DFT results

crystal	case	theory	remark	log10 of the rate constant from the adsorbed state in s⁻¹ at 250 °C
clean (110) surface of tungsten	reaction AlEt3 → AlEt2* + Et* (AlEt3 = triethylaluminium) at a full inhibitor layer of butanethiol (bound by BuSH → C4H9S* + ½ H2; 6.1 per nm²), at a gas pressure of 10 Pa, in a 1.48 nm² simulation cell	transition-state theory on optB88-vdW//r2SCAN+rVV10	not checked against measurements; from a constrained structure, not a true saddle; with estimated vibrations	-41.0
amorphous HfO2 with 6.7×10¹⁴ OH/cm²	reaction O-[C3H9Si]* + InCp → O-In* + [C3H9Si]C5H5 (InCp = (cyclopentadienyl)indium) at a full inhibitor layer of (dimethylamino)trimethylsilane (bound by SiMe3(NMe2) + H* → SiC3H9* + C2H7N; 2.5 per nm²), less one molecule per cell,, at a gas pressure of 10 Pa, in a 1.19 nm² simulation cell	transition-state theory on ωB97M-V//r2SCAN+rVV10	not checked against measurements; one patch of a glass that a learned potential made; with estimated vibrations	-13.5
clean (111) surface of copper	reaction [C4H10Si]H* + Ru(EtCp)2 → [C4H10Si]Ru(EtCp)* + EtCpH (Ru(EtCp)2 = bis(ethylcyclopentadienyl)ruthenium) at a full inhibitor layer of butylsilane (bound by SiH3(nBu) → SiC4H11* + ½ H2; 6.1 per nm²), less one molecule per cell,, at a gas pressure of 10 Pa, in a 1.48 nm² simulation cell	transition-state theory on optB88-vdW//r2SCAN+rVV10	not checked against measurements; from a constrained structure, not a true saddle; its electronic state is in doubt; with estimated vibrations	-43.9
amorphous SiO2 with 4.1×10¹⁴ OH/cm²	reaction O-H* + RuO4 → O-RuO3(OH)* at a full inhibitor layer of (dimethylamino)dimethyl(octyl)silane (bound by SiMe2(nOct)(NMe2) + H* → SiC10H23* + C2H7N; 2.8 per nm²), less one molecule per cell,, at a gas pressure of 10 Pa, in a 1.45 nm² simulation cell	transition-state theory on HSE06-D3(BJ)//r2SCAN+rVV10	not checked against measurements; an unconfirmed saddle; one patch of a glass that a learned potential made; the reference layer relaxed to a lower form; the slab has a lower form; with estimated vibrations	-1.5
clean (0001) surface of ruthenium	reaction [C8H18O3P]* + Ru(tmm)(CO)3 → [C8H18O3P]Ru(tmm)(CO)2* + CO (Ru(tmm)(CO)3 = tricarbonyl(trimethylenemethane)ruthenium) at a full inhibitor layer of octylphosphonic acid (bound by OctPO3H2 → PC8H18O3* + ½ H2; 5.7 per nm²), less one molecule per cell,, at a gas pressure of 10 Pa, in a 1.57 nm² simulation cell	transition-state theory on rev-vdW-DF2//r2SCAN+rVV10	not checked against measurements; from a constrained structure, not a true saddle; the reference layer relaxed to a lower form; with estimated vibrations	-34.2
clean TiN(100)	reaction ZrCp(NMe2)3 → Zr(NMe2)3* + C5H5* (ZrCp(NMe2)3 = (cyclopentadienyl)tris(dimethylamido)zirconium), at a gas pressure of 10 Pa, in a 1.16 nm² simulation cell	transition-state theory on optB88-vdW//r2SCAN+rVV10	r2SCAN+rVV10 missed its lab check on sticking probabilities; crowded by its periodic images; from a constrained structure, not a true saddle; with estimated vibrations	2.2